Q: What does DFT (r2SCAN) give for Y2AlSn2 (space group Immm)?
A: The permittivity at 633 nm (ε1) is 2.7 and the permittivity at 633 nm (ε2) is 16.

Task: estimate the DFT (r2SCAN) result for monoclinic SrCa3Ir intermetallic (space group C2/m).
Answer: permittivity at 633 nm (ε1) -4.9 and permittivity at 633 nm (ε2) 7.6

Q: What does DFT (r2SCAN) give for hexagonal CaPdTe (calcium palladium telluride) (space group P63/mmc)?
A: The permittivity at 633 nm (ε1) is 20 and the permittivity at 633 nm (ε2) is 6.4.

Task: estimate the DFT (r2SCAN) result for tetragonal Ca5Cu2In intermetallic (space group I4/mcm).
Answer: permittivity at 633 nm (ε1) -9.6 and permittivity at 633 nm (ε2) 11

Task: estimate the DFT (r2SCAN) result for tetragonal Ca8In intermetallic (space group I4/mmm).
Answer: permittivity at 633 nm (ε1) -9.4 and permittivity at 633 nm (ε2) 6.5

Q: What does DFT (r2SCAN) give for orthorhombic V2W3Cr intermetallic (space group Cmmm)?
A: The permittivity at 633 nm (ε1) is 3.9 and the permittivity at 633 nm (ε2) is 25.

Q: What does DFT (r2SCAN) give for orthorhombic V3CP (space group Cmcm)?
A: The permittivity at 633 nm (ε1) is -2.7 and the permittivity at 633 nm (ε2) is 25.

Task: estimate the DFT (r2SCAN) result for tetragonal RhZn2In intermetallic (space group I4/mmm).
Answer: permittivity at 633 nm (ε1) 5.5 and permittivity at 633 nm (ε2) 17